DFT results

harmonic transition-state theory on optB88-vdW//rev-vdW-DF2 predicts that the reaction CHC* → C2* + H* on Ru(0001) precovered with 3.9 O per nm² (1.02 nm² cell) (remark: the same calculation in rev-vdW-DF2 missed its lab check on clean surfaces' barriers; the layer rearranges into a higher form than its reference, and a lower one may exist) has a log₁₀ of the forward rate constant kf (s⁻¹) at 200 °C of -0.9, a log₁₀ of the forward rate constant kf (s⁻¹) at 300 °C of 1.6, a log₁₀ of the forward rate constant kf (s⁻¹) at 400 °C of 3.4 and a log10 of the reverse reaction rate per site in s⁻¹ at unit coverages and 300 °C of 7.8.
harmonic transition-state theory on rev-vdW-DF2 gives the reaction Mo(OH)Cl3* + H* → MoCl3* + H2O* on Mo(110) (remark: this method missed its lab check on barriers; only an estimate, as no saddle converged; further bonds break past the saddle) a common logarithm of the rate constant of the forward reaction in s⁻¹ per site, at 200 °C and unit coverages of -6.4, a common logarithm of the rate constant of the forward reaction in s⁻¹ per site, at 300 °C and unit coverages of -2.6, a common logarithm of the rate constant of the forward reaction in s⁻¹ per site, at 400 °C and unit coverages of 0.1 and a log10 of the reverse reaction rate per site in s⁻¹ at unit coverages and 300 °C of 13.1.
harmonic transition-state theory on rev-vdW-DF2 predicts that splitting of Ti(HCl)NCl2* into TiNCl2* + HCl* on the mixed nitrogen/titanium-terminated TiN(100) surface (remark: this method missed its lab check on barriers; a bond is so stretched that an adsorbate may be little more than its pieces; freeing the products takes more than this barrier; a reactant or product has no intact minimum) has a log₁₀ of the forward rate constant kf (s⁻¹) at 200 °C of 11.8, a log₁₀ of the forward rate constant kf (s⁻¹) at 300 °C of 12.0 and a log₁₀ of the forward rate constant kf (s⁻¹) at 400 °C of 12.1.
harmonic transition-state theory on optB88-vdW//rev-vdW-DF2 predicts that the surface reaction CH3C(C)CH_ads → CH3C(C)C_ads + H_ads on single-crystal Ir(111) (remark: the same calculation in rev-vdW-DF2 missed its lab check on barriers) has a log₁₀ of the forward rate constant kf (s⁻¹) at 200 °C of 4.4, a log₁₀ of the forward rate constant kf (s⁻¹) at 300 °C of 5.9, a log₁₀ of the forward rate constant kf (s⁻¹) at 400 °C of 7.0 and a log10 of the reverse reaction rate per site in s⁻¹ at unit coverages and 300 °C of 8.3.
harmonic transition-state theory on RPBE//rev-vdW-DF2 predicts that the surface reaction CHCHO_ads → C2H2_ads + O_ads on single-crystal Rh(111) has a log₁₀ of the forward rate constant kf (s⁻¹) at 200 °C of -1.8, a log₁₀ of the forward rate constant kf (s⁻¹) at 300 °C of 0.7, a log₁₀ of the forward rate constant kf (s⁻¹) at 400 °C of 2.5 and a log10 of the reverse reaction rate per site in s⁻¹ at unit coverages and 300 °C of -0.6.
harmonic transition-state theory on rev-vdW-DF2 predicts that the reaction Mo(N(CH3)2)2N* → Mo(N(CH3)2)N* + N(CH3)2* on Mo/N-terminated β-Mo2N(001) (remark: this method missed its lab check on barriers) has a log₁₀ of the forward rate constant kf (s⁻¹) at 200 °C of -2.2, a log₁₀ of the forward rate constant kf (s⁻¹) at 300 °C of 0.5, a log₁₀ of the forward rate constant kf (s⁻¹) at 400 °C of 2.5 and a log10 of the reverse reaction rate per site in s⁻¹ at unit coverages and 300 °C of 5.6.
harmonic transition-state theory on RPBE//rev-vdW-DF2 predicts that the reaction CH3CH2C* → CH3CHC* + H* on Ni(111) has a log₁₀ of the forward rate constant kf (s⁻¹) at 200 °C of 3.2, a log₁₀ of the forward rate constant kf (s⁻¹) at 300 °C of 4.9, a log₁₀ of the forward rate constant kf (s⁻¹) at 400 °C of 6.1 and a log10 of the reverse reaction rate per site in s⁻¹ at unit coverages and 300 °C of 6.9.
harmonic transition-state theory on r²SCAN+rVV10//rev-vdW-DF2 predicts that the dissociation of adsorbed TiF2 into adsorbed TiF and adsorbed F on the Si-terminated (021) surface of C49-TiSi2 (indexed with a < c < b) (remark: the same calculation in rev-vdW-DF2 missed its lab check on barriers; the surface itself rearranges) has a log₁₀ of the forward rate constant kf (s⁻¹) at 200 °C of 7.1, a log₁₀ of the forward rate constant kf (s⁻¹) at 300 °C of 8.2 and a log₁₀ of the forward rate constant kf (s⁻¹) at 400 °C of 8.9.
harmonic transition-state theory on optB88-vdW//rev-vdW-DF2 gives the decomposition step of surface-bound cyclic CH2CH2CH2CH2CH to cyclic CH2CH2CH2CHCH plus adsorbed H on Al/Sc-terminated Al3Sc(111) (remark: the same calculation in rev-vdW-DF2 missed its lab check on barriers) a log₁₀ of the forward rate constant kf (s⁻¹) at 200 °C of 7.9, a log₁₀ of the forward rate constant kf (s⁻¹) at 300 °C of 8.8, a log₁₀ of the forward rate constant kf (s⁻¹) at 400 °C of 9.5 and a log10 of the reverse reaction rate per site in s⁻¹ at unit coverages and 300 °C of 7.9.
harmonic transition-state theory on r²SCAN+rVV10//rev-vdW-DF2 predicts that splitting of RhCl(CO)2* into RhCl(CO)* + CO* on the mixed aluminum/rhodium-terminated RhAl(110) surface (remark: the same calculation in rev-vdW-DF2 missed its lab check on barriers; it probably has a faster way to split) has a log₁₀ of the forward rate constant kf (s⁻¹) at 200 °C of 10.8, a log₁₀ of the forward rate constant kf (s⁻¹) at 300 °C of 11.2, a log₁₀ of the forward rate constant kf (s⁻¹) at 400 °C of 11.4, a log10 of the reverse reaction rate per site in s⁻¹ at unit coverages and 300 °C of 4.3 and a log10 γ at 300 °C, γ = reaction probability per gas-surface collision of 0.0.
harmonic transition-state theory on r²SCAN+rVV10//rev-vdW-DF2 predicts that the decomposition step of surface-bound cyclic C(CCH3)CCHCHCH to cyclic C(CCH3)CCCHCH plus adsorbed H on Ni/Si-terminated NiSi(111) (remark: the same calculation in rev-vdW-DF2 missed its lab check on barriers) has a log₁₀ of the forward rate constant kf (s⁻¹) at 200 °C of 6.9, a log₁₀ of the forward rate constant kf (s⁻¹) at 300 °C of 7.9, a log₁₀ of the forward rate constant kf (s⁻¹) at 400 °C of 8.7 and a log10 of the reverse reaction rate per site in s⁻¹ at unit coverages and 300 °C of 1.3.
harmonic transition-state theory on r²SCAN+rVV10//rev-vdW-DF2 gives the reaction HF* → F* + H* on Si-terminated tetragonal MoSi2(112) (remark: the same calculation in rev-vdW-DF2 missed its lab check on barriers; the surface itself rearranges) a log₁₀ of the forward rate constant kf (s⁻¹) at 200 °C of 9.1, a log₁₀ of the forward rate constant kf (s⁻¹) at 300 °C of 9.5, a log₁₀ of the forward rate constant kf (s⁻¹) at 400 °C of 9.8, a log10 of the reverse reaction rate per site in s⁻¹ at unit coverages and 300 °C of -8.5 and a log10 γ at 300 °C, γ = reaction probability per gas-surface collision of -1.8.
harmonic transition-state theory on r²SCAN+rVV10//rev-vdW-DF2 predicts that CH3F(ads) → CH3(ads) + F(ads) on Si-terminated IrSi(011) (axes b < a < c) (remark: the same calculation in rev-vdW-DF2 missed its lab check on barriers; a structure isn't fully relaxed) has a log₁₀ of the forward rate constant kf (s⁻¹) at 200 °C of 9.0, a log₁₀ of the forward rate constant kf (s⁻¹) at 300 °C of 9.6, a log₁₀ of the forward rate constant kf (s⁻¹) at 400 °C of 10.1, a log10 of the reverse reaction rate per site in s⁻¹ at unit coverages and 300 °C of -15.4 and a log10 γ at 300 °C, γ = reaction probability per gas-surface collision of -1.4.
harmonic transition-state theory on rev-vdW-DF2 gives CH2OH(ads) → CHOH(ads) + H(ads) on IrAl(110) with mixed Al/Ir termination (remark: this method missed its lab check on barriers) a log₁₀ of the forward rate constant kf (s⁻¹) at 200 °C of 7.5, a log₁₀ of the forward rate constant kf (s⁻¹) at 300 °C of 8.4, a log₁₀ of the forward rate constant kf (s⁻¹) at 400 °C of 9.0 and a log10 of the reverse reaction rate per site in s⁻¹ at unit coverages and 300 °C of 4.1.
harmonic transition-state theory on RPBE//rev-vdW-DF2 predicts that CH3CCCCH3* → CH3CC* + CH3C* on Al-terminated RuAl(100) (remark: the saddle has no imaginary mode on a rigid slab) has a log₁₀ of the forward rate constant kf (s⁻¹) at 200 °C of -3.5, a log₁₀ of the forward rate constant kf (s⁻¹) at 300 °C of -0.7, a log₁₀ of the forward rate constant kf (s⁻¹) at 400 °C of 1.2 and a log10 of the reverse reaction rate per site in s⁻¹ at unit coverages and 300 °C of 9.6.
harmonic transition-state theory on rev-vdW-DF2 gives the reaction Ni(iPr-amd)* → Ni(CH3CH(CH2)NC(CH3)NCH(CH3)CH3)* + H* on Al/Ni-terminated NiAl(110) (iPr-amd: N,N'-diisopropylacetamidinate) (remark: this method missed its lab check on barriers; the barrier may be too low, as DFT didn't follow the whole path) a log₁₀ of the forward rate constant kf (s⁻¹) at 200 °C of 6.1, a log₁₀ of the forward rate constant kf (s⁻¹) at 300 °C of 7.3, a log₁₀ of the forward rate constant kf (s⁻¹) at 400 °C of 8.1 and a log10 of the reverse reaction rate per site in s⁻¹ at unit coverages and 300 °C of 11.0.
harmonic transition-state theory on RPBE//rev-vdW-DF2 gives CH3CH2CH3* → CH3CH2CH2* + H* on the Sc/Si-terminated ScSi(010) surface (lattice constants c < a < b) (remark: the program warned about an electronic state; the reactant is unbound in this method, so this means little) a log₁₀ of the forward rate constant kf (s⁻¹) at 200 °C of 0.1, a log₁₀ of the forward rate constant kf (s⁻¹) at 300 °C of 2.3 and a log₁₀ of the forward rate constant kf (s⁻¹) at 400 °C of 3.9.